Al₃GaN₄ (No. 156) by DFT-PBE -> average volume per atom 10.9 Å³/atom